Simulation summary

| formula | system | functional | remark | log10(equilibrium coverage) of the molecularly adsorbed species at 250 °C, as a fraction of sites and with reactions neglected |
|---|---|---|---|---|
| dried a-SiO2 with strained, exposed Si sites and 1.4 free OH/nm² | (dimethylamino)trimethylsilane adsorbed, surface cell area 1.45 nm², p = 10 Pa | transition-state theory on HSE06-D3(BJ)//r2SCAN+rVV10 | not checked against measurements; one patch of a glass that a learned potential made; the slab has a lower form | -0.1 |
| clean W(110) | tricarbonyl(trimethylenemethane)ruthenium adsorbed on a full inhibitor layer of ethanol (bound by EtOH → C2H5O* + ½ H2; 6.7 per nm²), less one molecule per cell,, surface cell area 1.48 nm², p = 10 Pa | transition-state theory on rev-vdW-DF2//r2SCAN+rVV10 | not checked against measurements; it binds more strongly between the inhibitors; the reference layer relaxed to a lower form; with estimated vibrations | -12.2 |
| amorphous Si3N4 with 4.3 NH2 and 4.3 NH per nm² | tricarbonyl(2,3-dimethylbutadiene)ruthenium adsorbed, 1.16 nm² cell, gas at 10 Pa | transition-state theory on optB88-vdW//r2SCAN+rVV10 | not checked against measurements; one patch of a glass that a learned potential made; the slab has a lower form | -5.9 |
| bare Ru(0001) | tetrakis(tert-butoxo)hafnium adsorbed, 1.57 nm² cell, gas at 10 Pa | transition-state theory on optB88-vdW//r2SCAN+rVV10 | not checked against measurements | 0.0 |
| clean Cu(111) | tetrakis(ethylmethylamido)hafnium adsorbed on a full inhibitor layer of acetylacetone (enol) (bound by Hacac → C5H7O2* + ½ H2; 2.7 per nm²), surface cell area 1.48 nm², p = 10 Pa | transition-state theory on optB88-vdW//r2SCAN+rVV10 | not checked against measurements; the inhibitors move aside, over an unknown barrier; with estimated vibrations | -3.1 |
| a-HfO2 (6.7 OH/nm²) | N,N-dimethylaniline adsorbed, surface cell area 1.19 nm², p = 10 Pa | transition-state theory on HSE06-D3(BJ)//r2SCAN+rVV10 | not checked against measurements; one patch of a glass that a learned potential made | -2.7 |